| Crystal | Symmetry | System | Method | Remark | Result |
|---|---|---|---|---|---|
| gaseous Rh(OH)⁻ | - | doublet, anion of: hydroxorhodium | r2SCAN-D4//ωB97X-D3(BJ) | a ground state's spin is unsure | electronic energy of the quartet relative to the doublet 0.04 eV |
| calcium-doped tetragonal HfO2 (space group P42/nmc) with Ca on 6.25% of its cation sites and compensating vacancies on 3.12% of its O sites | - | epitaxially strained to the (001) plane of the polar phase at -2% biaxial strain, in its own lowest-energy orientation, single Hf30Ca2O62 SQS | r²SCAN | not checked against measurements; the tetragonal cell is distorted, and is tetragonal only on average | shortest edge of the pseudocubic cell 4.933 Å; middle edge of the pseudocubic cell 5.152 Å; longest edge of the pseudocubic cell 5.157 Å |
| solid C8H20GeN2O2 (SMILES CN(C)CC[O][Ge][O]CCN(C)C) | - | molecular solid, space group P212121, 8 formula units in the primitive cell | PBE0-D4//rev-vdW-DF2 | the same calculation in rev-vdW-DF2 missed its lab check on differences between like compounds | static sublimation energy (no vibrations) 85.3 kJ/mol; sublimation enthalpy at 298 K (estimated as the static energy minus 2RT) 80.3 kJ/mol; D4 dispersion part of the static sublimation energy 85.7 kJ/mol |
| Si28B6P4O75 glass (a borophosphosilicate with Si, B and P in the atomic proportions 14:3:2) | - | reaction P=O + HF → P(F)-OH of one molecule with one P=O bond, at one 1.45 Å bond picked as typical, with the attacked P bonded to O at 1.45, O at 1.57, O at 1.57 and O at 1.58 Å, and the double bond's O to P at 1.45 Å, the 1st of 2 such | r2SCAN on r2SCAN+rVV10 geometries | barely checked against measurements; the glass is a bond-switching model; probably about 0.2 eV too low, to judge by coupled cluster on molecules | transition-state energy (relative to the free gas and the empty glass) 0.43 eV; activation barrier (from the molecule's lowest state beside the bond) 0.99 eV |
| gas-phase dissociative electron attachment e⁻ + ZnMe(nPr) → Zn(nPr)⁻ + CH3 | - | - | ωB97M-V//ωB97X-D3(BJ) | not checked against measurements | thermochemical threshold energy at 0 K 2.28 eV |
| gaseous GaMe2(NHtBu) | - | name: (tert-butylamido)dimethylgallium | ωB97M-V//ωB97X-D3(BJ) | - | vertical ionization energy 8.26 eV |
| H2O adsorbed on α-cristobalite SiO2(101) with 4.9 Cl per nm² | - | coverage 0.61 per nm², intact | ωB97M-V//r2SCAN+rVV10 | not checked against measurements | adsorption energy (negative if bound) -0.29 eV |
| MoN | Pnma | W on Mo's site, rich limits set by the pure elements or spontaneous vacancies, ignoring other compounds | r²SCAN | not checked against measurements; the perfect host can distort, which makes this less sure | solution energy (Mo-rich, W from bulk W) 0.38 eV; solution energy (N-rich, W from bulk W) -0.64 eV |